First-principles data

We ran DFT-r2SCAN on gamma-triphosphorus pentanitride and found that its E_f is -0.33 eV/atom. As measured, P3N5 (phase not stated) has a formation enthalpy of -70.4 kcal/mol (from red P).

We ran DFT-r2SCAN on Ge₃O₁₄TiY₄ [R-3m] and found that its E_f is -3.05 eV/atom.

We ran DFT-HSE06 on the silver lead vanadium oxide AgPb₄V₃O₁₂ [P-3] and found that its E_f is -1.83 eV/atom.

We ran r2SCANh on Ge₂₃N₃₂Ti [P-43m] and found that its E_f is -0.11 eV/atom.

When ZrTa2Tl [P4/nmm] is calculated with DFT-r2SCAN, the E_f is 0.05 eV/atom.

We ran DFT-r2SCAN on the lithium calcium oxide Li₄CaO [I4/mmm] and found that its E_f is -1.04 eV/atom.

When HgAlSiAs3 [C222] is calculated with r2SCAN+rVV10, the E_f is -0.17 eV/atom.

When boron monoselenide [P6₃/mmc] is calculated with vdW-DF-cx, the E_f is -0.16 eV/atom.